First-principles data

Within r2SCAN+rVV10, F2 adsorbed on Si0.5Ge0.5(100)-(2×1), with one H on each dimer atom (coverage 0.82 per nm², reacted: split into 2 × F (on Si), 1 F-F bond opened) (remark: not checked against measurements; one random arrangement of the alloy) is found to have a reactive adsorption energy E_ads vs. gas-phase adsorbate (more negative = stronger binding) of -8.16 eV.
Random vacancies on the Zr sublattice of ZrN (space group #225) (2.9 per 100 lattice sites, or 6% of the Zr sites, atoms at rest, averaged over directions) was studied in PBEsol + Kubo-Greenwood (remark: not checked against measurements), where its residual electrical resistivity equals 17.7 μΩ cm and its concentration-normalised residual resistivity of the defects equals 6.1 μΩ cm per % of sites.